Computed values

La6Co2N (C2/m), (010) surface, 3.8 Å film / HSE06 / work function: 2.25 eV
(10-10)-oriented BaRhPt2Ga4 surface (R-3m), 6.1 Å thick layer / HSE06 / work function: 3.78 eV
NbPt8 (I4/mmm), (001) surface, 7.8 Å film / rMS-RPBEl / work function: 5.15 eV
(100)-oriented LaSnSe surface (P4/nmm), 16.7 Å thick layer / r²SCAN / work function: 3.66 eV
La5As4S (I4/mmm), (110) surface, 12.1 Å film / PBEsol / work function: 3.27 eV
ErAg2In (Fm-3m), (110) surface, 9.7 Å film / PBEsol / work function: 3.48 eV
(100)-oriented Hf2ZrNbN4 surface (I-4m2), 9.0 Å thick layer / PBEsol / work function: 2.48 eV
(100)-oriented UCuAs2 surface (P4/nmm), 3.9 Å thick layer / LDA / work function: 4.96 eV